Simulation summary

r2SCAN+rVV10 predicts that bis(cyclopentadienyl)cobalt adsorbed on amorphous HfO2 with 6.7 OH per nm² (1.19 nm² cell) (remark: one patch of a glass that a learned potential made) has a change in the cell's dipole moment on adsorption (positive if its positive end points outward) of 0.04 e Å, an adsorption-energy ZPE correction of 0.05 eV and a ΔS_ads (harmonic, 250 °C, 1 bar) of -171 J/(mol K).
r2SCAN+rVV10 predicts that bis(N,N'-diisopropylacetamidinato)manganese adsorbed on clean (100)-oriented TiN surface (1.78 nm² cell) has a change in the cell's dipole moment on adsorption (positive if its positive end points outward) of 0.58 e Å, a change in work function upon adsorption of -0.61 eV, an adsorption-energy ZPE correction of 0.08 eV and a ΔS_ads (harmonic, 250 °C, 1 bar) of -301 J/(mol K).